DFT-r2SCAN gives YAu4Zn (#12) an interband ε2 (0.5 eV) of 83, an interband ε2 (0.75 eV) of 66, an interband ε2 (1 eV) of 47, an interband ε2 (1.25 eV) of 36, an interband ε2 (1.5 eV) of 25 and an interband ε2 (2 eV) of 12.
DFT-r2SCAN predicts that BaPtSn2 (#166) has an interband ε2 (0.5 eV) of 12, an interband ε2 (0.75 eV) of 9.4, an interband ε2 (1 eV) of 19, an interband ε2 (1.25 eV) of 21, an interband ε2 (1.5 eV) of 16 and an interband ε2 (2 eV) of 8.9.
DFT-r2SCAN gives La2Ir2Cu (Immm) an interband ε2 (0.5 eV) of 29, an interband ε2 (0.75 eV) of 40, an interband ε2 (1 eV) of 29, an interband ε2 (1.25 eV) of 21, an interband ε2 (1.5 eV) of 18 and an interband ε2 (2 eV) of 19.
DFT-r2SCAN predicts that Hf4C2SbAs (#187) has an interband ε2 (0.5 eV) of 64, an interband ε2 (0.75 eV) of 42, an interband ε2 (1 eV) of 38, an interband ε2 (1.25 eV) of 27, an interband ε2 (1.5 eV) of 21 and an interband ε2 (2 eV) of 16.
DFT-r2SCAN predicts that Y2Sn (#62) has an interband ε2 (3 eV) of 11 and an interband ε2 (5 eV) of 8.3.
DFT-r2SCAN gives Ru3Ir (#25) an interband ε2 (3 eV) of 33 and an interband ε2 (5 eV) of 8.9.
DFT-r2SCAN gives LaY2Ag (P4/mmm) an interband ε2 (3 eV) of 9.1 and an interband ε2 (5 eV) of 4.4.
r2SCAN+rVV10 predicts that Ag2AuTe2 (#12) has an interband ε2 (3 eV) of 12 and an interband ε2 (5 eV) of 7.4.
DFT-r2SCAN gives HfV6Ge6 (P6/mmm) an interband ε2 (0.5 eV) of 55, an interband ε2 (0.75 eV) of 54, an interband ε2 (1 eV) of 37, an interband ε2 (1.25 eV) of 34, an interband ε2 (1.5 eV) of 28 and an interband ε2 (2 eV) of 19.
r2SCAN+rVV10 predicts that ZrInSb (#129) has an interband ε2 (0.5 eV) of 22, an interband ε2 (0.75 eV) of 27, an interband ε2 (1 eV) of 30, an interband ε2 (1.25 eV) of 26, an interband ε2 (1.5 eV) of 34 and an interband ε2 (2 eV) of 35.
DFT-r2SCAN predicts that ZrPtAl5 (#123) has an interband ε2 (0.5 eV) of 42, an interband ε2 (0.75 eV) of 33, an interband ε2 (1 eV) of 20, an interband ε2 (1.25 eV) of 24, an interband ε2 (1.5 eV) of 20 and an interband ε2 (2 eV) of 17.
DFT-r2SCAN predicts that LaIn (#63) has an interband ε2 (0.5 eV) of 28, an interband ε2 (0.75 eV) of 33, an interband ε2 (1 eV) of 26, an interband ε2 (1.25 eV) of 19, an interband ε2 (1.5 eV) of 21 and an interband ε2 (2 eV) of 20.
DFT-r2SCAN predicts that MgMnRu2 (#123) has an interband ε2 (3 eV) of 15 and an interband ε2 (5 eV) of 7.9.
DFT-r2SCAN predicts that VW4Mo4 (#69) has an interband ε2 (0.5 eV) of 24, an interband ε2 (0.75 eV) of 22, an interband ε2 (1 eV) of 28, an interband ε2 (1.25 eV) of 29, an interband ε2 (1.5 eV) of 31 and an interband ε2 (2 eV) of 25.
DFT-r2SCAN gives CaPt6Ga12 (#166) an interband ε2 (0.5 eV) of 56, an interband ε2 (0.75 eV) of 31, an interband ε2 (1 eV) of 30, an interband ε2 (1.25 eV) of 31, an interband ε2 (1.5 eV) of 35 and an interband ε2 (2 eV) of 32.
DFT-r2SCAN gives TaPt8Al2 (#12) an interband ε2 (3 eV) of 21 and an interband ε2 (5 eV) of 7.5.